We ran r²SCAN on LiCoC4O4 (P-43m) and found that its volume is 17.2 Å³/atom.
When potassium copper oxide (KCu<sub>3</sub>O<sub>4</sub>) (P4/mmm) is calculated with r2SCAN+U+rVV10, the energy of formation is -0.92 eV/atom.